DFT results

formula & symmetry & system & method & remark & result & experiment \\
\hline
θ-Al2Cu & I4/mcm & (101) surface, 9.4 Å film & PBEsol & - & mean distance to the nearest neighbour 2.493 Å; distance between the film's outermost nuclei 8.123 Å; shortest distance between two atoms 2.426 Å & - \\
ordered W$_{0.5}$Mo$_{0.5}$S$_2$ & P$\bar{6}$m2, hexagonal & substitutional Fe on the Mo site (FeMo), under +2% of biaxial strain in the (0001) plane, 1 in 4 & PBE+D3(BJ) & - & lattice constant a 3.213 Å; lattice constant c 11.96 Å; mean distance from the doped site to its 6 nearest neighbours 2.343 Å; change in volume per atom -0.533 % & - \\
PtSnSe & P213 & (001) surface, 6.4 Å film & PBE & - & ionization potential 5.27 eV & - \\
Hf3Se5S & - & sheet & revPBE & - & ionization potential 5.50 eV & - \\
elemental iron & Fm$\bar{3}$m, cubic & - & LDA & - & density of states within about 0.4 eV of the Fermi level 1.597 states/eV per atom; largest spin moment on one atom 0.008 μB & Fe (γ, Fm-3m): ordered moment 0.7 μB (for Fe, neutron diffraction) \\
Al$_3$PAsSb & Imm2, orthorhombic & (010)-oriented surface, 8.2 Å film & PBE+D3(BJ) & doubtful: it includes the strain energy of another functional's geometry & surface energy 0.88 J/m² & - \\
In$_8$Te$_3$Se$_3$S$_2$ & P3m1, trigonal & substitutional Si on the In site (SiIn) (site 4 of 8), 12.5% Si & LDA & doubtful & net spin moment of the cell 0.172 μB; largest spin moment on one atom 0.099 μB & - \\
MgSiO3 & C2/m & - & SevenNet-l3i5 (machine-learned potential) & - & lowest optical phonon at the zone centre (negative if imaginary) 160.5 cm⁻¹ & - \\
tellurium & P3$_1$21, trigonal & Bi on a lattice site (BiTe), 1 in 27 & PBEsol+D3(BJ) & - & calculated gap between filled and empty levels 0.000 eV & - \\
In$_2$SrAs$_2$ & P6$_3$/mmc, hexagonal & substitutional Pb on the As site (PbAs), 1 in 12 & r2SCAN & doubtful: the moment doesn't fit the electron count, so bands are partly filled on this k-mesh & calculated gap between filled and empty levels 0.000 eV & - \\
Fe$_3$Re & P6$_3$/mmc, hexagonal & - & SevenNet-l3i5 (machine-learned potential) & - & volume 11.4 Å³ per atom & - \\
germanium(II) telluride & Ibam, orthorhombic & 2D slab, 1 layer & HSE06 & - & electron affinity 4.44 eV & GeTe (R3m): electron affinity 4.2 eV (2e+20 carriers per cm³, from Al-Al2O3-GeTe junction, tunnelling) \\
Ni$_2$Al$_3$ & R$\bar{3}$m, rhombohedral & substitutional Cu on the Ni site (CuNi), 25% Cu & PBE & - & density of states within about 0.4 eV of the Fermi level 0.617 states/eV per atom & - \\
AlIn$_2$AsSb$_2$ & Imm2, orthorhombic & (010)-oriented surface, 6.6 Å film & HSE06@PBE & - & electron affinity 4.27 eV & - \\
cobalt monoboride & - & (010) surface slab, about 11 Å thick & PBEsol & - & lattice constant a 2.813 Å; lattice constant b 3.019 Å; mean distance to the nearest neighbour 1.949 Å; height between the outermost atoms 9.049 Å & - \\
Ta$_2$ZrCaO$_8$ & C2, monoclinic & neutral Ta-site vacancy (VTa) (site 2 of 2), 24-atom cell, from the pure elements & r2SCAN & doubtful: it includes the strain energy of another functional's geometry & defect formation energy 17.15 eV & - \\
PbF2 & Fm-3m & Sb substituting for Pb, 1 in 8 & PBEsol & - & substitution energy 2.50 eV & - \\
Y3LuO6 & R3 & neutral F interstitial, 30-atom cell & PBE & - & net spin moment of the cell 0.993 μB; largest spin moment on one atom 0.109 μB & - \\
ordered Cd$_{0.5}$Hg$_{0.5}$Te & R3m, rhombohedral & substitutional In on the Cd site (InCd), 25% In & PBEsol & - & lattice constant a 4.641 Å; lattice constant c 22.61 Å; mean distance from the doped site to its 4 nearest neighbours 2.871 Å; change in volume per atom 2.095 % & - \\
ordered HfS$_{0.5}$Se$_{1.5}$ & C2/m, monoclinic & - & PET-OMat-S+D3(BJ) (machine-learned potential) & without LO-TO splitting & top optical phonon 294 cm⁻¹ & - \\
wurtzite indium mononitride & - & neutral In-site vacancy (VIn), 36-atom cell & PBE & - & mean outward shift of the defect site's first shell of neighbours 0.248 Å; largest shift of a host atom 0.310 Å & - \\
Ga5BP6 & P3m1 & C substituting for P (site 3 of 6), 1 in 18 & SevenNet-l3i5 (machine-learned potential) & - & substitution energy 1.88 eV & - \\
bcc molybdenum & - & (001)-oriented surface, 9.4 Å film & PBE & - & work function 3.90 eV & work function 4.4 eV (single crystal, (001) face) \\
PtHfSi & F$\bar{4}$3m, cubic & neutral Si-site vacancy (VSi), 24-atom cell, from the pure elements & MACE-MPA-0+D3(BJ) (machine-learned potential) & - & defect formation energy 3.36 eV & - \\
beta-tritin tetranitride & - & substitutional O on the N site (ON) (site 2 of 2), 1 in 16 & PBE & - & calculated gap between filled and empty levels 0.000 eV & - \\
AlIn$_5$P$_6$ & Pm, monoclinic & substitutional As on the P site (AsP) (site 3 of 6), 1 in 12 & PET-MAD-S 1.6 (machine-learned potential) & - & substitution energy 0.05 eV & - \\
Bi$_3$Sb$_5$S$_6$Se$_6$ & - & 2D slab & LDA & doubtful: it includes the strain energy of another functional's geometry & energy of formation -0.25 eV per atom & - \\
CoPd2Ni & Pmmm & (110) surface, 6.4 Å film & PBEsol & - & mean distance to the nearest neighbour 2.546 Å; distance between the film's outermost nuclei 4.298 Å; shortest distance between two atoms 2.530 Å & - \\
ScNaO$_2$ & I4$_1$/amd, tetragonal & substitutional Zr on the Sc site (ZrSc), 1 in 8 & PBEsol & - & substitution energy 1.53 eV & - \\
trigonal BaSi2 & P-3m1 & (11-20) surface, 4.0 Å film & RPBE+D3 & - & density of states within about 0.2 eV of the Fermi level 0.466 states/eV per atom & - \\
Pt & Fm-3m & - & PBE & - & density of states within about 0.4 eV of the Fermi level 1.485 states/eV per atom & - \\
PbSnSi$_6$C$_4$Ge$_4$ & Pm, monoclinic & - & PET-MAD-S 1.6 (machine-learned potential) & - & volume 16.8 Å³ per atom & - \\